Simulation summary

According to r2SCAN shifted to the HSE06 gap, Zn3BeS4 (zinc beryllium sulfide) (I-42m, tetragonal) has a refractive index at long wavelengths of 2.28, an electronic permittivity of 5.19, a refractive index at 589 nm of 2.35, a birefringence at long wavelengths of 0.006, a birefringence at 589 nm of 0.007 and a Abbe number of 23.

According to r2SCAN shifted to the HSE06 gap, Ca2NbN3 (calcium niobium nitride) (C2/c, monoclinic) has a refractive index at long wavelengths of 2.66, an electronic permittivity of 7.10, a refractive index at 589 nm of 3.15, a birefringence at long wavelengths of 0.343, a birefringence at 589 nm of 1.112 and an onset of direct absorption at 1 per μm of 2.06 eV.

According to r2SCAN+U shifted to the HSE06 gap, Na3Mg2WO6 (sodium magnesium tungsten oxide) (C2/m, monoclinic) has a refractive index at long wavelengths of 1.91, an electronic permittivity of 3.64, a refractive index at 589 nm of 1.91, a birefringence at long wavelengths of 0.100, a birefringence at 589 nm of 0.306 and an onset of direct absorption at 1 per μm of 1.86 eV.

At the r2SCAN+U shifted to the HSE06 gap level, Ca2AlTiO5 (calcium aluminum titanium oxide) (Cc, monoclinic) shows a refractive index at long wavelengths of 1.92, an electronic permittivity of 3.68, a refractive index at 589 nm of 2.04, a birefringence at long wavelengths of 0.142, a birefringence at 589 nm of 0.264 and an onset of direct absorption at 1 per μm of 2.46 eV.

According to r2SCAN shifted to the HSE06 gap + SOC, GeSbTe3 (R-3, rhombohedral) has a refractive index at long wavelengths of 4.63, an electronic permittivity of 21.4, a refractive index at 589 nm of 4.49, a birefringence at long wavelengths of 0.398, a birefringence at 589 nm of 0.086 and an onset of direct absorption at 1 per μm of 0.38 eV.

At the r2SCAN+rVV10 shifted to the HSE06 gap level, RuBi4Br2 (ruthenium bismuth bromide) (C2/m, monoclinic) shows a refractive index at long wavelengths of 3.37, an electronic permittivity of 11.4, a refractive index at 589 nm of 4.08, a birefringence at long wavelengths of 0.263, a birefringence at 589 nm of 0.307 and an onset of direct absorption at 1 per μm of 1.39 eV.

At the r2SCAN shifted to the HSE06 gap level, Li2U3O7(PO4)2 (I41/amd) shows a refractive index at long wavelengths of 1.76, an electronic permittivity of 3.11, a refractive index at 589 nm of 1.79, a birefringence at long wavelengths of 0.101, a birefringence at 589 nm of 0.114 and a Abbe number of 33.

At the r2SCAN+rVV10 shifted to the HSE06 gap level, BaSrTeSe (R3m, rhombohedral) shows a refractive index at long wavelengths of 2.27, an electronic permittivity of 5.16, a refractive index at 589 nm of 2.43, a birefringence at long wavelengths of 0.009, a birefringence at 589 nm of 0.008 and an onset of direct absorption at 1 per μm of 2.96 eV.